HISS predicts that AlAuTi in #216 has a longitudinal wave velocity of the polycrystalline aggregate of 5.277 km/s, a polycrystalline shear wave velocity of 2.848 km/s and a Debye temperature from elastic constants of 358.8 K.
EAM (force field) predicts that Co4Ni3Pd8Pt in #160 has a bulk modulus of 181 GPa.
MACE-MPA-0 (machine-learned potential) predicts that AuNi4Sc in #216 has a formation enthalpy of -0.39 eV per atom.
LDA predicts that a (10-11)-cut slab of CoPt4 (approximately 7 Å thick, {733} in cubic notation, with iridium replacing the outermost platinum) has a net spin moment of 0.49 μ_B/atom.
PET-MAD-S 1.6 (machine-learned potential) predicts that Ag2Zn4AlGaSe8 in Amm2 has a modulus of rigidity (Hill average) of 22.73 GPa, an isotropic Young's modulus in the Voigt–Reuss–Hill (VRH) scheme of 60.27 GPa, an ω_max(Γ) of the simulation cell of 357.1 cm-1, an excess enthalpy over a mechanical mixture of I-42m AgZn2AlSe4 and I-42m AgZn2GaSe4 of -0.057 meV per atom, a ν_VRH of 0.326 and a longitudinal wave velocity of the polycrystalline aggregate of 4.081 km/s.
LDA gives the (11-20) surface of NiCu2Al in R3m (6.5 Å film) a vacuum work function of 4.52 eV.
PET-OMAD-S (machine-learned potential) gives Au4Cu5Zn in #12 a lowest zone-centre optic mode frequency (negative when imaginary) of 55.71 cm-1.
HSE06 predicts that the (110) surface of Hf3ZrC4 in P4/mmm (4.6 Å film) has a calculated energy band gap of 0.00 eV.